First-principles data

Within vdW-DF2, a (1 0 0)-oriented NiHfSi$_3$ surface (#65) (film 5.8 angstroms in thickness) (remark: doubtful: it includes the strain energy of another functional's geometry) is found to have a surface energy σ of 0.95 J m⁻². a (0 0 1)-oriented IrMg$_2$Ca surface (#63) (film 12.0 angstroms in thickness) was studied in r²SCAN+SOC, where its density of states within about 0.2 eV of the Fermi energy equals 0.372 states/eV per atom. Within BEEF-vdW, a (11$\bar{2}$0)-oriented film of SnZnYb (approximately 9 Å thick) (remark: 4f levels left out) is found to have a calculated electronic band gap of 0.00 eV. Within HSE06, a (1 0 0)-oriented NiZrGe surface (#129) (film 13.3 angstroms in thickness) is found to have a calculated electronic band gap of 0.00 eV. Hf on the vanadium site (Hf$_{V}$) (next to 3 Ge and 7 Si) in Mo$_2$V$_2$Ge$_3$Si$_5$ (#38) (1 in every 6 substituted) was studied in PBEsol, where its substitutional energy equals 0.38 eV. As on the Nb site (As$_{Nb}$) in L12 Ru$_3$Nb (1 in every 8 substituted) was studied in PBEsol (remark: doubtful), where its substitutional energy equals 1.47 eV. Within r²SCAN+rVV10, TaMnFe2Co4As4 (Pm) is found to have a density of states within about 0.4 eV of the Fermi energy of 0.512 states/eV per atom, a spin polarization around the Fermi energy of -9.73 % and a largest on-site spin moment of 3.711 μ_B. Within r2SCAN, neutral N on the C site (N$_{C}$) in Hf$_4$CN$_3$ (#123) (32-atom cell, chemical potentials of the pure elements) is found to have a defect formation enthalpy ΔH$_f$ of -1.31 eV. Neutral Sn on the Cu site (Sn$_{Cu}$) (site 1 of 2) in Sn$_2$AuCu$_4$Ag (#38) (supercell of 32 atoms) was studied in r2SCAN, where its density of states within about 0.4 eV of the Fermi energy equals 0.255 states/eV per atom. Within HISS, Al$_4$Sc$_5$La (#123) is found to have a density of states within about 0.4 eV of the Fermi energy of 0.453 states/eV per atom. Within HISS, a (11$\bar{2}$0)-oriented CaBa$_4$Te$_5$ surface (#166) (film 9.6 angstroms in thickness) is found to have an ionization energy of 4.76 eV. Neutral Ti on the Au site (Ti$_{Au}$) in AuRu$_2$Ti$_3$ (#123) (24-atom cell, chemical potentials of the pure elements) was studied in r2SCAN, where its defect formation enthalpy ΔH$_f$ equals 0.50 eV. Within AM05, Cd substituting for Pd (site 2 of 5) in MnPd14Ga (P4/mmm) (1 in 28) is found to have a density of states within about 0.4 eV of the Fermi energy of 1.092 states/eV per atom, a spin polarization around the Fermi energy of 0.28 % and a largest on-site spin moment of 3.813 μ_B. a (1 0 0)-oriented Cd$_2$SSe surface (#59) (film 9.7 angstroms in thickness) was studied in HISS (remark: doubtful), where its calculated smallest valence-to-conduction band gap at the same k-point equals 0.673 eV. a (1 1 0)-oriented WNbGe$_4$ surface (#12) (film 12.4 angstroms in thickness) was studied in SCAN, where its density of states within about 0.2 eV of the Fermi energy equals 0.446 states/eV per atom. Within r2SCAN, a neutral Ge vacancy (V$_{Ge}$) in AgMg$_2$BaGe (#107) (supercell of 25 atoms) is found to have a mean outward NN displacement Δr around the defect of 0.139 Å and a maximum host-atom displacement of 0.224 Å. The (110) surface of HfV2O6 (C2/m) (12.9 Å film) was studied in PBEsol, where its ionization energy equals 4.70 eV. Within PBEsol, SnCu$_2$Au$_2$ (#127) is found to have a formation energy per atom of -0.04 eV/atom. A neutral Co vacancy (V$_{Co}$) in Co$_2$TiB$_4$ (#71) (supercell of 35 atoms) was studied in PBEsol, where its density of states within about 0.4 eV of the Fermi energy equals 0.461 states/eV per atom. Within HSE06+D3(BJ), La on the Hf site (La$_{Hf}$) (site 1 of 2) in SnHfS$_4$ (#156) (1 in every 6 substituted) is found to have a calculated gap between the highest occupied and lowest unoccupied levels of 0.000 eV and a largest on-site spin moment of 0.197 μ_B. a (10$\bar{1}$0)-oriented GaMn$_3$ surface (#194) (film 4.4 angstroms in thickness) was studied in MACE-MPA-0 (machine-learned potential) (remark: not the ground state), where its surface energy σ equals 1.66 J m⁻². Within r2SCAN, Sb substituting for Ta (site 3 of 4) in Ta4MoSe10 (Cm) (1 in 12) (remark: doubtful: it includes the strain energy of another functional's geometry) is found to have a substitutional energy of 3.78 eV. Within rVV10, Bi on the Te site (Bi$_{Te}$) (next to 1 V and 2 Zr) in VZr$_3$Te$_8$ (#166) (1 in every 16 substituted) is found to have a density of states within about 0.4 eV of the Fermi energy of 0.555 states/eV per atom, a spin polarization around the Fermi energy of 30.89 %, a M$_{tot}$ per cell of 2.72 μ_B and a largest on-site spin moment of 1.686 μ_B. Within PBEsol, the (100) surface of MgHfBi (P4/nmm) (4.3 Å film) is found to have a surface energy σ of 1.21 J m⁻².